First-principles data

- AgIn3Sb2Te2 in P-4m2: HISS+SOC calculated E$_g$ 0.54 eV
- indium aluminum gallium sulfide In$_2$AlGaS$_4$ in C2: r2SCAN v$_L$ (polycrystal) 3.070 km s⁻¹, polycrystalline transverse sound velocity 1.654 km s⁻¹, elastic Debye temperature θ$_D$ 188.5 K
- AgSnSeF in P4/nmm: N12 V/N 18.8 Å³ per atom
- Pt₂RhSc in P4/mmm, #123: N12-SX mean density of states in a window of roughly ±0.2 eV centred on E$_F$ 0.441 states/eV per atom, Fermi velocity averaged over the Fermi surface 6.738 10⁵ m/s
- indium metal in I4/mmm: PBEsol mean density of states in a window of roughly ±0.4 eV centred on E$_F$ 0.450 states/eV per atom, highest zone-center phonon frequency of the computed cell 119.1 1/cm
- In-Sn compound InSn in P$\bar{6}$m2: rMS-RPBEl V/N 26.6 Å³ per atom
- CsYTeSe in R3m: evGW0@PBEsol calculated E$_g$ 2.61 eV
- SrPbCu2O2Se2 in P3m1: rVV10 elastic stiffness coefficient c$_{33}$ 67.33 GPa, elastic stiffness coefficient c$_{44}$ 19.54 GPa, Voigt-Reuss-Hill Poisson ratio ν$_{VRH}$ 0.370, v$_L$ (polycrystal) 3.658 km s⁻¹, polycrystalline transverse sound velocity 1.663 km s⁻¹, elastic Debye temperature θ$_D$ 204.0 K